First-principles data

Hf₂PtS₄Se₂ (P3m1), As substitutional on Se (As_Se) (next to 3 Hf), 25% As substitution / BEEF-vdW / theoretical energy gap between occupied and unoccupied states 0.000 eV
LuFe4Cu3O12 (Im-3), neutral Fe vacancy, 40-atom cell / r2SCAN meta-GGA / average outward displacement of the defect's nearest neighbors 0.147 Å / maximum atomic displacement in the host lattice 0.497 Å